Simulation summary

B2GP-PLYP-D3(BJ)//ωB97X-D3(BJ) predicts that dissociative electron attachment to gas-phase Ti(GeH3)Cl3 producing TiCl3⁻ and GeH3 (remark: not checked against measurements) has a 0 K thermochemical threshold energy of -0.12 eV. B3LYP-D4/C-PCM predicts that the first intermediate in the aqueous cleavage of the In-O bond of In(OH)2(H2O)-OGa(OH)2(H2O) (a cluster model of an oxide of In, Ga, Zn or Sn, such as IGZO or ITO) by H3PO4 (3 further explicit waters, etchant at 1 mol/L, a path on which the metal first binds the new group; at this point: with the bond whole and a new group other than water on the metal) has a length of the In–O bond to the leaving group of 2.155 Å. transition-state theory on HSE06-D3(BJ)//r2SCAN+rVV10 predicts that the reaction [C2H5O]* + Mo(NtBu)2(NMe2)2 → NMe2* + [C2H5O]Mo(NtBu)2(NMe2) (Mo(NtBu)2(NMe2)2 = bis(tert-butylimido)bis(dimethylamido)molybdenum) at a full inhibitor layer of ethanol (bound by EtOH + OH* → C2H5O* + H2O; 5.4 per nm²), less one molecule per cell, on amorphous Al2O3 surface bearing 7.2 OH groups per nm² (10 Pa gas pressure, 1.11 nm² cell) (remark: not checked against measurements; from a constrained structure, not a true saddle; one patch of a glass that a learned potential made; the constraint may raise the top; the slab has a lower form; with estimated vibrations) has a log10 of the reactive uptake coefficient at 250 °C of -21.3. r2SCAN+rVV10 gives the reaction Si-OH + H2O → Si-OH + H2O of one molecule with one Si-OH bond in SiO2 glass with six Si atoms per OH group (represented by Si36O75H6) (scissile bond 1.61 Å, one site picked for a low-lying TS, Si reaction center bound to 4 O, departing O bound to 1 H and 1 Si at 120° from the scissile bond) (remark: the glass is a bond-switching model) a ZPVE contribution to the reactant-complex energy (w.r.t. the infinitely separated molecule and glass) of 0.11 eV and a ZPE correction to the TS energy (relative to the gas-phase molecule and the empty glass) of 0.03 eV. HSE06 on r2SCAN geometries predicts that an O atom (neighbours Ga at 1.82 Å (which has 3 O), Zn at 1.98 Å (4 O), In at 2.14 Å (5 O); 2.84 Å from the defect) at an O vacancy (charge +1; the missing O was bonded to 1 In and 2 Ga; nearest metals Ga at 1.7 Å, In at 2.2 Å, Ga at 2.5 Å, Zn at 3.0 Å and Ga at 3.5 Å) in a-InGaZnO4 (low density, 5.53 g/cc) (remark: not checked against measurements; a learned potential made the glass; it may ionize in a larger cell; this form is never the stable one in HSE06) has a ¹⁷O isotropic hyperfine coupling constant of -31.6 MHz, a principal value of A(¹⁷O) with the smallest magnitude of -18.9 MHz, an oxygen-17 principal hyperfine parameter A of intermediate magnitude of -19.3 MHz and a ¹⁷O hyperfine principal value (largest in magnitude) of -56.7 MHz. RPBE gives CrB-type yttrium monosilicide (remark: not checked against measurements) a (ħω_p,a)² of 3.97 eV², a squared Drude plasma frequency (ħω_p)² along b of 7.36 eV² and a c-axis Drude plasma energy squared of 28.2 eV². LAK on r2SCAN geometries predicts that a Ga atom (bonded to 4 O; 3.23 Å from the defect) at an O vacancy holding one H (charge -1; as H on metal; the missing O was bonded to 2 In and 1 Ga; nearest metals In at 1.8 Å, In at 2.1 Å, Ga at 2.1 Å, In at 3.7 Å and Ga at 3.7 Å) in non-crystalline In-Ga oxide of metal composition In:Ga = 1:1 (remark: such values missed their lab check; a learned potential made the glass; metals trap two of the electrons, and in HSE06 such forms are almost never as stable as charge +1) has a nuclear quadrupole coupling constant C_Q of ⁷¹Ga of -18.8 MHz. PBEsol (partly with r2SCAN force constants) + T-matrix and Boltzmann transport gives substitutional sodium on the indium site in indium monophosphide (defects of charge -2 at 1×10²⁰ cm⁻³, 300 K, single-mode relaxation time approximation, no scattering by free electrons or holes) (remark: the same calculation in r2SCAN missed its lab check on dopants that give free carriers; the defect's scattering is probably a little low) a phonon frequency at 50% cumulative lattice thermal conductivity of 0.85 THz and a mean free path below which phonons carry 50% of the heat of 450 nm. CCSD(T)//ωB97X-D3(BJ) gives the gas-phase electron–SeBr(NH2) collision process yielding the Se(NH2)⁺ fragment ion, a neutral Br atom and 2 free electrons (remark: not checked against measurements) a 0 K thermochemical threshold energy of 10.55 eV. r2SCAN+rVV10 predicts that (benzene)(1,3-cyclohexadiene)ruthenium adsorbed on W(110), with half a layer of O in threefold hollows (2×1) (coverage 0.88 × 10¹⁴ cm⁻², molecular state) (remark: not checked against measurements; at best metastable, as a reacted form is lower in r2SCAN+rVV10) has an adsorption energy (negative if bound) of -0.89 eV. r2SCAN gives (Be, Hf)-codoped w-AlN with Be on 12.5% and Hf on 12.5% of cation sites (fully relaxed, single Al36Be6Hf6N48 SQS, single domain) (remark: the same calculation in r2SCAN+rVV10 missed its lab check) a 33 component of the piezoelectric strain tensor d of 12.0 pm/V, a 31 component of the piezoelectric strain tensor d of -4.6 pm/V, a 15 component of the piezoelectric strain tensor d of -1.6 pm/V and a film piezoelectric modulus d33,f under substrate clamping, along c of 7.93 pm/V. r2SCAN ΔSCF on r2SCAN+rVV10 geometries gives an F atom (in F5Mo; bonded to Mo; F-Mo 1.92 Å) of reacted MoF6 (split into F5Mo (on N) and F (on Si)) on amorphous Si3N4 with 4.3 NH2 and 4.3 NH per nm² (coverage 0.86 per nm²) (remark: not checked against measurements; one small patch, and a learned potential made the glass; the surface is metastable, as it has a lower form; other products may be lower) an initial-state F 1s chemical shift referenced to Mo-bonded F in the free MoF6 molecule of -4.58 eV. r2SCAN-D4//ωB97X-D3(BJ) gives gaseous FeCpH(CO)2 (name: dicarbonyl(cyclopentadienyl)hydridoiron) (remark: not checked against measurements) an ionisation energy (vertical) of 8.01 eV, an adiabatic IP of 7.69 eV and a VDE of the anion of 0.84 eV. r2SCAN predicts that an O vacancy (charge +1; the missing O was bonded to 1 In and 4 Zn; nearest metals Zn at 2.0 Å, Zn at 2.0 Å, Zn at 2.0 Å, In at 2.5 Å and Zn at 2.7 Å) in non-crystalline In-Zn oxide of metal composition In:Zn = 1:5 (remark: not checked against measurements; a learned potential made the glass; it may ionize in a larger cell; this form is never the stable one in HSE06) has an rms width of the whole ESR spectrum from In, Ga and H hyperfine coupling of 16.4 mT, an RMS field spread σ_B of the whole In, Ga and H EPR hyperfine pattern about its center of gravity (largest single-nucleus contribution excluded) of 10.7 mT and a normalized participation ratio of the spin density (~150-atom cell) of 0.106. r2SCAN+rVV10 gives the reaction Si-O + H2O → Si-OH + H-O of one molecule with one Si-O bond in low-k organosilicate glass (SiCOH) with a 1:1 CH3:Si ratio (Si22C22O33H66 supercell) (in the transition state, for a 1.63 Å bond chosen as representative, where the Si under attack is bound to 3 O and 1 C and the departing O to 2 Si at 130° to the bond) (remark: the glass is a bond-switching model) an imaginary frequency ω_i of the unstable mode in an otherwise rigid glass of 768 cm^-1, a distance of the departing oxygen atom from the attacked silicon atom of 1.95 Å, an internuclear distance r between the attacked silicon and the oxygen of the attacking molecule of 1.81 Å, an O(molecule)–H(transferred) distance of 1.13 Å and an O(leaving)–H(transferred) distance of 1.28 Å. r2SCAN ΔSCF on r2SCAN+rVV10 geometries gives a surface Cu atom (bonded to 9 Cu, and to Cl and Si of the adsorbate; 0.1 Å above the adsorbate-free surface's top heavy atom) beside reacted SiMe2Cl2 (split into C2H6ClSi (on Cu) and Cl (on Cu)) on Cu(111) (clean surface) (at a coverage of 1.14/nm²) (remark: its lab check passed, but had no case like this; other products may be lower) a Cu 2p3/2 core-level binding energy relative to E_F (calibrated against one experimental peak) of 932.67 eV, a ΔBE(Cu 2p3/2) vs. the substrate peak of -0.14 eV, an initial-state contribution to the Cu 2p3/2 core-level shift relative to the substrate peak of -0.16 eV and a final-state term of ΔE_B(Cu 2p3/2) relative to the substrate peak of 0.02 eV. r2SCAN+rVV10 gives a rutile cell of 8 TiO2 formula units with 2 Ti replaced with Al and 1 O atom removed (film orientation: (100), biaxial strain: +2%, space group: P1, configuration: lowest in energy found, axes: ideal rutile cell) (remark: not checked against measurements) an a-axis length of 4.431 Å, a unit cell parameter b of 4.625 Å, a c lattice parameter of 3.013 Å, a V per formula unit of 30.86 Å³ and a maximum deviation from 90° of the angles between lattice vectors of 1.9 °. transition-state theory on ωB97M-V//r2SCAN+rVV10 predicts that tricarbonyl(cycloheptatriene)molybdenum adsorbed on a full inhibitor layer of trimethoxy(propyl)silane (bound by Si(nPr)(OMe)3 + H* → SiC5H13O2* + CH4O; 2.8 per nm²), less one molecule per cell, on amorphous SiO2 surface bearing 4.1 OH groups per nm² (10 Pa gas pressure, 1.45 nm² cell) (remark: not checked against measurements; one patch of a glass that a learned potential made; the slab has a lower form; with estimated vibrations) has a base-10 logarithm of the equilibrium fractional coverage of the intact adsorbate at 250 °C, without reactions of -5.0. RPBE//r2SCAN+rVV10 predicts that the reaction BH3(g) → BH2* + H* (dissociative adsorption) at the two atoms of one dimer (bare Ge and bare Ge) on clean Ge(001)-(2×1) under −3.0% biaxial strain (2.41 nm² supercell) (remark: r2SCAN+rVV10 missed its lab check on barriers) has an E_a from the adsorbed state of 0.20 eV and an E_TS − E(separated reactants) of -0.64 eV. r2SCAN gives C at the coincidence interface of Mo(110) with Ta-terminated WC-type TaN(0001) (one solute atom per 1.05 nm², matched at 15:14 surface cells, rotated by 0.4°, TaN strained by 1.4% and -0.7%) (remark: not checked against measurements; an idealized interface, with no sites tried inside the TaN; the host has moments that may be an artifact) a free-surface segregation energy (interstitial, bulk Mo reference, solute on the Mo fracture face, negative = binding) of -1.60 eV. r2SCAN-D4//ωB97X-D3(BJ) predicts that the process Mo(O)H2(g) + e⁻ → MoH2(g) + O⁺(g) + 2e⁻ (remark: not checked against measurements) has a 0 K thermochemical threshold energy of 20.14 eV. PBE0-D3(BJ) gives the gas-phase reaction Al(iBu)3 + NH3 → Al(iBu)2(NH2) + isobutane a magnitude of the imaginary frequency at the transition state of 1428 cm^-1, a length of the N-H bond being cleaved at the first-order saddle point of 1.314 Å, a length of the Al-C bond being cleaved at the first-order saddle point of 2.190 Å, a d(C-H) of the forming bond in the transition state of 1.443 Å and a d(Al-N) of the forming bond in the transition state of 1.930 Å. PBEsol on HSE06 geometries gives a boron monovacancy in c-boron nitride (charge -2, spin 1/2, about C3v symmetry, nucleus: B with 4 N at 1.52 to 1.59 Å, 1.52 Å from the atom with the most spin, mean of 3 alike) (remark: not a gapped ground state in this method) an isotropic component of the boron-11 hyperfine interaction of -10.2 MHz, a ¹¹B anisotropic hyperfine constant b (A∥ = a + 2b) of 1.93 MHz, a ¹¹B quadrupolar coupling constant C_Q of 0.57 MHz and a N↑ − N↓ in the atom's Voronoi cell of 0.000 electrons. r2SCAN predicts that an interstitial La atom in a-SiO2 with an OH:Si ratio of 1:6 (in charge state +3, E_F = (E_VBM + E_CBM)/2, averaged over the most favourable site per cell) (remark: not checked against measurements; the glass is a bond-switching model) has a solution energy referenced to bulk La of -1.07 eV and a solution energy relative to a free La atom of -5.00 eV. PBEsol + Boltzmann transport with a constant relaxation time predicts that Na3Hg2 [P4_2/mnm] (r2SCAN-relaxed structure) (remark: the same calculation in r2SCAN missed its lab check on Hall coefficients for a constant mean free path; so anisotropic that a polycrystal's value can lie far from the mean) has an ordinary Hall coefficient R_0 at 295 K in a weak field parallel to a (negative for electron-like carriers) of 0.501 ×10⁻¹⁰ m³/C, an ordinary part of the weak-field Hall coefficient at 295 K for H//c (R_H < 0 if electron-like) of -10.8 ×10⁻¹⁰ m³/C and an ordinary Hall coefficient R_0 in the weak-field limit at 295 K, averaged over directions (negative for electron-like carriers) of -3.27 ×10⁻¹⁰ m³/C. r2SCAN+rVV10 gives a free-standing (-111) slab of monoclinic (P21/c) Hf0.5Zr0.5O2 with 8 cation layers (layered Hf/Zr ordering, 4 adsorbed H2O per face, 44 Å² surface cell) (remark: not checked against measurements; some molecules are loosely bound and turn easily; sensitive to the arrangement of H) an average metal–oxygen bond distance for O bonded to 3 cations on the side with the higher vacuum level of 2.13 Å, a mean net atomic charge from Bader analysis for oxygen bonded to 3 cations at the surface with the higher vacuum energy level of -1.32 e, an average metal–oxygen bond distance for O bonded to 4 cations on the side with the higher vacuum level of 2.18 Å, a mean net atomic charge from Bader analysis for oxygen bonded to 4 cations at the surface with the higher vacuum energy level of -1.35 e, an average bond length of OH bonded to 1 cation on the surface with the higher vacuum level of 2.17 Å and an avg. Bader charge of 1-fold cation-coordinated OH on the slab face with higher E_vac of -0.70 e. RPBE//r2SCAN+rVV10 gives the removal of one surface atom as ZnF2(g) on fluorinated wurtzite ZnO(0001) (5.6 bridging F/nm²) after substitution of 0.9 O/nm² by 2 F each (1.08 nm² supercell) (remark: not checked against measurements; a rebuilt layer, which a real surface needn't reach; an upper bound; the polar slab has an unscreened field) a removal energy at the easiest site found, with any ligands taken from the surface of 2.70 eV. LAK on r2SCAN geometries gives a Zn atom (neighbours O at 1.81, 1.90 and 1.90 Å; nearest metal Zn at 2.92 Å; 2.35 Å from the defect) at an O vacancy (charge +2; the missing O was bonded to 1 Ga and 3 Zn; nearest metals Zn at 2.0 Å, Zn at 2.3 Å, Zn at 2.5 Å, Ga at 3.2 Å and Ga at 3.2 Å) in amorphous Ga-Zn oxide (Ga:Zn = 1:1) (remark: such values missed their lab check; a learned potential made the glass; includes a lasting rearrangement of the glass) a nuclear quadrupole coupling constant C_Q of ⁶⁷Zn of 56.2 MHz and a quadrupolar asymmetry of 0.45. rev-vdW-DF2 gives Ti(HN(CH3)2)(N(CH3)2)(NH2)Cp adsorbed on N/Ti-terminated TiN(100) a longest carbon-carbon bond length in the adsorbate of 1.45 Å. rev-vdW-DF2//r2SCAN+rVV10 predicts that the reaction H* + H* → H2(g) (recombinative desorption) at two bonded surface atoms (Ga-H and N-H) on otherwise clean Al0.25Ga0.75N(10-10) (1.29 nm² cell) (remark: not checked against measurements; one random arrangement of the alloy) has an E_rxn to fully separated products of 1.79 eV, a surface reaction energy excluding product desorption of 1.67 eV and a desorption energy of the volatile product of 0.11 eV. RPBE//r2SCAN+rVV10 predicts that the reaction SiH3* → SiH2* + H* (decomposition of an adsorbed fragment; the group's H moves to a surface Si atom that is three or more bonds from its site, and its Si atom bonds to a surface Si atom that is bonded to its site) at the two atoms of one dimer (Si-SiH3 and Si-H) on otherwise clean Si(001)-2×1 with one C atom substituted at the nearest equivalent top-layer site that is not bonded to the site (2.36 nm² supercell) (remark: not checked against measurements; a bare dimer is flat rather than buckled in some state; its electronic state is in doubt; other bonds change too; the product isn't quite the equation's) has a ΔE_rxn of 1.08 eV. HSE06 on r2SCAN+rVV10 geometries predicts that Zr(Hf) substitutional point defect at the 180° domain wall with (010) wall plane in FE orthorhombic Pca2_1 Hf0.5Zr0.5O2 (with the tetragonal pattern reversed and the polar layers in register, which is locally Pbca, cations ordered in planes that alternate along c, at +1% biaxial strain across the polar axis, charge 0, defect at (0, 0, 0) of the non-polar parent's cell, one defect per 53 Å² of wall) (remark: not checked against measurements) has a binding energy of the defect to the domain wall, positive for attraction of 0.001 eV and a defect energy offset between the two domains, magnitude of 0.001 eV.